Computed values

amorphous mixed oxide of indium, gallium and zinc in the atomic proportions 1:2:1, O atom (bonded to 1 In and 2 Ga; 3.06 Å from the defect) at an O vacancy holding two H (charge +2; as one H on metal and a hydroxyl; the missing O was bonded to 2 Ga and 1 Zn; nearest metals Ga at 1.6 Å, Zn at 2.7 Å, Ga at 2.8 Å, Ga at 2.8 Å and Ga at 3.1 Å) / DFT (r2SCAN) (remark: such values missed their lab check; a learned potential made the glass) / ¹⁷O quadrupolar coupling constant C_Q 4.78 MHz / quadrupolar asymmetry 0.86
amorphous In-Ga-O with In:Ga = 1:2, O atom (bonded to 2 In and 1 Ga; 3.56 Å from the defect) at an O vacancy (charge 0; the missing O was bonded to 2 In and 1 Ga; nearest metals In at 1.8 Å, Ga at 1.8 Å, In at 2.5 Å, Ga at 3.6 Å and Ga at 3.6 Å) / DFT (r2SCAN) (remark: such values missed their lab check; a learned potential made the glass) / ¹⁷O quadrupolar coupling constant C_Q 5.30 MHz / quadrupolar asymmetry 0.15
amorphous In-Ga-O with In:Ga = 2:1, O atom (bonded to 3 In and 1 Ga; to 4 In and 1 Ga without the defect; 3.13 Å from the defect) at interstitial H (charge -1; as H on metal; nearest metals In at 1.8 Å, In at 1.9 Å, In at 2.9 Å, In at 3.0 Å and Ga at 3.7 Å) / HSE06 on r²SCAN geometries (remark: such values missed their lab check; a learned potential made the glass; usually not the lowest form at this charge) / ¹⁷O quadrupolar coupling constant C_Q 2.08 MHz
Ga2O3 in the amorphous state, O atom (bonded to 3 Ga; 2.75 Å from the defect) at an O vacancy holding two H (charge +2; as one H on metal and a hydroxyl; the missing O was bonded to 3 Ga; nearest metals Ga at 1.7 Å, Ga at 2.1 Å, Ga at 2.9 Å, Ga at 3.3 Å and Ga at 3.4 Å) / LAK on r²SCAN geometries (remark: such values missed their lab check; a learned potential made the glass) / ¹⁷O quadrupolar coupling constant C_Q 5.91 MHz
amorphous Ga-Zn oxide (Ga:Zn = 2:1), O atom (of a hydroxyl; neighbours Ga at 1.91 Å (which has 3 O), Zn at 1.98 Å (4 O); H at 0.966 Å; 0.97 Å from the defect) at interstitial H (charge -1; as a hydroxyl; nearest metals Zn at 2.3 Å, Ga at 2.5 Å, Ga at 3.1 Å, Zn at 3.4 Å and Ga at 3.4 Å) / HSE06 on r²SCAN geometries (remark: such values missed their lab check; a learned potential made the glass; metals trap two of the electrons; the sign means little, as η is near 1) / ¹⁷O quadrupolar coupling constant C_Q 6.80 MHz / quadrupolar asymmetry 0.98
amorphous mixed oxide of indium, gallium and zinc in the atomic proportions 2:1:1, O atom (bonded to 2 In and 1 Zn at 1.94 to 2.17 Å), defect-free, melt-quenched sample 8 / LAK on r²SCAN geometries (remark: such values missed their lab check; a learned potential made the glass) / ¹⁷O quadrupolar coupling constant C_Q 4.15 MHz
a-InGaZnO4 (cooling rate 3 K/ps), O atom (bonded to 1 In, 1 Ga and 2 Zn; to 2 In, 1 Ga and 1 Zn without the defect; 3.39 Å from the defect) at an O vacancy (charge 0; the missing O was bonded to 2 In and 2 Zn; nearest metals In at 1.9 Å, In at 1.9 Å, Zn at 2.2 Å, Zn at 2.3 Å and Ga at 3.4 Å) / HSE06 on r²SCAN geometries (remark: such values missed their lab check; a learned potential made the glass) / ¹⁷O quadrupolar coupling constant C_Q -3.54 MHz
amorphous mixed oxide of indium, gallium and zinc in the atomic proportions 4:1:1, O atom (bonded to 2 In and 1 Zn; 3.34 Å from the defect) at an O vacancy (charge +2; the missing O was bonded to 2 In and 1 Zn; nearest metals In at 2.3 Å, Zn at 2.4 Å, In at 2.6 Å, Zn at 2.9 Å and In at 3.1 Å) / DFT (r2SCAN) (remark: such values missed their lab check; a learned potential made the glass) / ¹⁷O quadrupolar coupling constant C_Q 6.00 MHz / quadrupolar asymmetry 0.50
amorphous mixed oxide of indium, gallium and zinc in the atomic proportions 3:2:1, O atom (bonded to 3 In at 2.06 to 2.14 Å), defect-free, melt-quenched sample 5 / r²SCAN with semicore states (remark: such values missed their lab check; a learned potential made the glass; the sign means little, as η is near 1) / ¹⁷O quadrupolar coupling constant C_Q -3.65 MHz
amorphous In-Ga-Zn oxide (In:Ga:Zn = 2:1:2), O atom (bonded to 1 In and 2 Zn at 1.87 to 2.01 Å), defect-free, quenched sample 7 / r²SCAN with semicore states (remark: such values missed their lab check; a learned potential made the glass) / ¹⁷O quadrupolar coupling constant C_Q 5.00 MHz
amorphous In-Zn-O with In:Zn = 1:2, O atom (bonded to 2 In and 2 Zn at 1.99 to 2.21 Å), defect-free, melt-quenched sample 5 / LAK on r²SCAN geometries (remark: such values missed their lab check; a learned potential made the glass) / ¹⁷O quadrupolar coupling constant C_Q 2.77 MHz
amorphous In-Zn oxide (In:Zn = 2:1), O atom (bonded to 3 In and 1 Zn; 3.36 Å from the defect) at an O vacancy with one H 3.8 Å away (charge -1; as H on metal; the missing O was bonded to 3 In and 1 Zn; the metals nearest to the vacant site are Zn at 1.8 Å, In at 1.8 Å, In at 2.2 Å, Zn at 2.9 Å and In at 3.2 Å) / DFT (r2SCAN) (remark: such values missed their lab check; a learned potential made the glass; it may ionize in a larger cell; metals trap two of the electrons, and in HSE06 such forms are almost never as stable as charge +1) / ¹⁷O quadrupolar coupling constant C_Q 3.73 MHz / quadrupolar asymmetry 0.35
amorphous Ga-Zn oxide (Ga:Zn = 5:1), O atom (bonded to 3 Ga; 3.33 Å from the defect) at interstitial H (charge -1; as H on metal; nearest metals Zn at 1.6 Å, Ga at 1.7 Å, Ga at 3.0 Å, Ga at 3.1 Å and Ga at 3.6 Å) / LAK on r²SCAN geometries (remark: such values missed their lab check; a learned potential made the glass; usually not the lowest form at this charge) / ¹⁷O quadrupolar coupling constant C_Q 5.91 MHz
amorphous Ga-Zn-O with Ga:Zn = 1:1, O atom (bonded to 1 Ga and 3 Zn; 3.43 Å from the defect) at an O vacancy (charge 0; the missing O was bonded to 2 Ga and 1 Zn; nearest metals Ga at 1.2 Å, Ga at 1.6 Å, Zn at 2.1 Å, Zn at 2.8 Å and Ga at 3.2 Å) / LAK on r²SCAN geometries (remark: such values missed their lab check; a learned potential made the glass) / ¹⁷O quadrupolar coupling constant C_Q 2.10 MHz
amorphous In-Zn-O with In:Zn = 5:1, O atom (bonded to 3 In and 1 Zn at 1.94 to 2.27 Å), defect-free, melt-quenched sample 7 / LAK on r²SCAN geometries (remark: such values missed their lab check; a learned potential made the glass) / ¹⁷O quadrupolar coupling constant C_Q -2.83 MHz
amorphous mixed oxide of indium, gallium and zinc in the atomic proportions 2:1:3, O atom (bonded to 3 In and 1 Zn at 2.09 to 2.32 Å), defect-free, melt-quenched sample 6 / LAK on r²SCAN geometries (remark: such values missed their lab check; a learned potential made the glass) / ¹⁷O quadrupolar coupling constant C_Q -2.54 MHz